Calculated properties

formula, symmetry, case, theory, remark, result
Si, "Fd-3m, cubic", "periodically ordered alloy containing 1 B_Si per 32 Si lattice sites, neutral Si31B cell of symmetry I-43m, in shear on (111) along [11-2], other stresses relaxed", r²SCAN, -, strain energy at 1.4% shear strain 0.6 meV/atom; strain energy at 3.5% shear strain 3.9 meV/atom; strain energy at 7% shear strain 15.8 meV/atom; strain energy at 10.5% shear strain 35.0 meV/atom; strain energy at 14% shear strain 61.0 meV/atom; strain energy at 17.5% shear strain 92.8 meV/atom
NiO(Me-amd)* decomposition to NiO* and Me-amd* on Ni(111), -, "Me-amd: N,N'-dimethylacetamidinate", harmonic transition-state theory on rev-vdW-DF2, this method missed its lab check on barriers, "log10(k1/s⁻¹), forward step, T = 200 °C 5.1; log10(k1/s⁻¹), forward step, T = 300 °C 6.6; log10(k1/s⁻¹), forward step, T = 400 °C 7.6; 300 °C reverse rate constant per site at unit coverages, log10(k/s⁻¹) 11.0"
a-SiO2 slab with 4.1 surface OH per nm², -, "full inhibitor layer of butyltrihydroxysilane (bound by Si(nBu)(OH)3 + H* → SiC4H11O2* + H2O), 1.45 nm² cell, 2.8 molecules per nm²", r2SCAN+rVV10, one patch of a glass that a learned potential made; the slab has a lower form, "highest occupied Kohn-Sham eigenvalue of the slab, measured from the vacuum level -7.01 eV; lowest unoccupied state of the slab, referenced to vacuum -1.97 eV"
all-amorphous Al2O3-on-SiO2 stack, -, "O vacancy (charge +2; 0.6 Å into the amorphous Al2O3 from the interface; nearest its centre are O at 2.5 Å, Al at 2.6 Å and O at 2.7 Å) in a stack", PBEsol on HSE06 geometries, atoms' shifts narrowly missed their lab check; one small model of the interface, "defect-induced initial-state ΔEB(O 1s) for one atom at a distance of 3.6 Å from the defect center 0.87 eV; change in Al 2p binding energy on introducing the defect (initial-state model, 2-atom average for the lower-valued of 2 kinds of site 3.7 Å from the defect centre) 0.94 eV; defect-induced Al 2p BE shift without final-state effects (one atom 3.7 Å from the defect center, higher signed value of the 2 site types there) 1.05 eV; defect-induced initial-state ΔEB(O 1s) for one atom at a distance of 3.8 Å from the defect center 0.71 eV"
antiparallel bilayer of MoSi2N4 with its upper layer shifted 5/6 of the cell's long diagonal from AbBcBbA AcCbCcA stacking, -, "sites lettered from the bottom, anions in capitals, AbBcBbA BaAcAaB is at 1/3", r2SCAN+rVV10, not checked against measurements, energy relative to AbBcBbA BaAcAaB stacking 59.70 meV per unit cell; van der Waals gap (distance between facing atomic planes) 3.274 Å
wurtzite CoO(0001) with 5.7 bridging OH per nm² (a model of cobalt's native oxide), -, "reaction MoCl5 → MoCl5* (between the inhibitors) at a full inhibitor layer of aniline (bound by aniline + OH* → C6H6N* + H2O; 3.6 per nm²), 1.40 nm² cell", r2SCAN+rVV10, "not checked against measurements; its electronic state is in doubt; the adsorbed precursor is ionized, so this holds only at about one per cell; the top may be a constrained point on the way into the layer", surface reaction barrier starting from the adsorbed state 0.51 eV
two-atom system of uncharged N and As in free space, -, "lowest electronic state found, the interaction energy over the bare nuclei's repulsion", scalar-relativistic r2SCAN, not checked against measurements, ratio of the interatomic potential to the unscreened nuclear Coulomb repulsion at 0.9 Å 0.0158; ratio of the interatomic potential to the unscreened nuclear Coulomb repulsion at 1 Å 0.00963; ratio of the interatomic potential to the unscreened nuclear Coulomb repulsion at 1.1 Å 0.00514; ratio of the interatomic potential to the unscreened nuclear Coulomb repulsion at 1.2 Å 0.00205; ratio of the interatomic potential to the unscreened nuclear Coulomb repulsion at 1.3 Å 1.03e-05; ratio of the interatomic potential to the unscreened nuclear Coulomb repulsion at 1.4 Å -0.00125
Mo(110) with half a monolayer of O adsorbed at three-fold hollows in a (2×1) pattern, -, "surface Mo atom (bonded to 2 O and 10 Mo, and to C of the adsorbate; 1.1 Å below the adsorbate-free surface's top heavy atom) beside reacted AlMe2(OiPr) (split into C4H10AlO (on Mo and O) and CH3 (on Mo)), coverage 0.89 per nm²", r2SCAN ΔSCF on r2SCAN+rVV10 geometries, "its lab check passed, but had no case like this; other products may be lower", Fermi-referenced Mo 3d5/2 XPS binding energy calibrated to a single measured peak 228.35 eV; ΔBE(Mo 3d5/2) vs. the substrate peak 0.45 eV; initial-state part of BE(Mo 3d5/2) − BE(substrate Mo 3d5/2) 0.54 eV; final-state term of ΔEB(Mo 3d5/2) relative to the substrate peak -0.09 eV
"near-interface regular Hf–O bond, a-HfO2 on a-In2O3", -, "2.0 Å into the amorphous HfO2 from interface 1, total charge 0, reaction: among the atoms of Hf-O + HF, a step that breaks In-O, In-O, In-O, In-O, In-O, Hf-O, Hf-O, Hf-F, Hf-O, Hf-O and Hf-F and forms In-O, In-O, In-O, In-O, Hf-O, Hf-O, Hf-F, Hf-F, Hf-O and Hf-O", r²SCAN, one path at one site in one model; a more direct path may be much lower; may include a change elsewhere in the stack; not checked against measurements, forward reaction barrier 1.42 eV; backward barrier 0.84 eV
gaseous HfCp2(OMe), -, name: bis(cyclopentadienyl)(methoxo)hafnium, ωB97M-V without VV10//ωB97X-D3(BJ), -, dipole moment 0.68 D
rutile MgF2, P42/mnm, "interstitial Cu, in the growth that favours it most, with chemical potentials relative to the elements of 0 eV for Cu", r2SCAN with HSE06 band edges, a lower state may be missing; not checked against measurements, E_form at the VBM (q = +1) -1.49 eV; E_form at the VBM (q = 0) 6.22 eV; E_form at the VBM (q = -1) 13.97 eV; formation energy with the Fermi level at midgap 3.24 eV
amorphous form of InGaZnO4, -, "O atom (bonded to 2 In and 1 Ga; 2.86 Å from the defect) at an O vacancy holding one H (charge -1; as H on metal; the missing O was bonded to 2 Ga and 1 Zn; nearest metals In at 2.0 Å, In at 2.1 Å, In at 2.4 Å, Ga at 2.8 Å and Ga at 3.5 Å)", r²SCAN, "such values missed their lab check; a learned potential made the glass; it may ionize in a larger cell; metals trap two of the electrons, and in HSE06 such forms are almost never as stable as charge +1", ¹⁷O C_Q -4.67 MHz; quadrupole asymmetry parameter η 0.64
CHCHCCHCHO on Ru(0001), -, -, rev-vdW-DF2, -, adsorbate net charge from Bader charge analysis -1.16 e; work function change upon adsorption at one adsorbate per 1.02 nm² -0.42 eV; highest-frequency harmonic mode of the adsorbate 3013 cm^-1
CH2F2 on Ir(211), -, -, r2SCAN+rVV10//rev-vdW-DF2, the same calculation in rev-vdW-DF2 missed its lab check, ΔE_ads (negative for stable adsorption) -0.41 eV; E_f [HF(g)/CH4(g)/H2(g) reference] 1.41 eV
the gas-phase dissociative electron attachment e⁻ + MoCl2 → MoCl⁻ + Cl, -, -, PBE0-D3(BJ)//ωB97X-D3(BJ), not checked against measurements; a ground state's spin is unsure, thermodynamic threshold (T = 0 K) 2.76 eV
the gas-phase reaction SiMe3(vinyl) → SiMe3 + vinyl, -, -, a collision-limit estimate on PBE0-D3(BJ), not checked against measurements, log10 of the upper limit to the high-pressure-limit rate constant (s⁻¹) at 200 °C -25.2; log10 of the upper limit to the high-pressure-limit rate constant (s⁻¹) at 300 °C -17.5; log10 of the upper limit to the high-pressure-limit rate constant (s⁻¹) at 400 °C -12.1